DFT results

| crystal | system | theory | remark | result |
|---|---|---|---|---|
| the Si vacancy on Si-terminated ThSi2-type LaSi2(112) | ideal cut, lowest-energy termination | r2SCAN meta-GGA | this method missed its lab check on pure metals' adatoms; this ideal face wouldn't be stable in equilibrium | migration barrier (across [-110]) 1.30 eV; activation energy of diffusion, formation plus migration (across [-110], stoichiometric crystal at 300 °C) 2.27 eV |
| a free-standing (100) film of 8 cation layers cut from rock salt (Fm-3m) GaN | bare | r2SCAN+rVV10 | this method missed its lab check | change from the bulk in the spacing between cation layers 1 and 2 (counted from the surface, mean of both faces) -2.6 %; change from the bulk in the spacing between cation layers 2 and 3 (counted from the surface, mean of both faces) 0.4 %; change from the bulk in the spacing between cation layers 3 and 4 (counted from the surface, mean of both faces) -0.2 %; change from the bulk in the spacing between cation layers 4 and 5 (counted from the surface, mean of both faces) -0.1 % |